DFT results

Formula	Space group	Method	Calculated smallest valence-to-conduction band separation at the same k-point [eV]
zinc tetraphosphide (ZnP4)	P41212, No. 92	HSE06	1.54
LiBaSb	P63/mmc	HSE06	1.45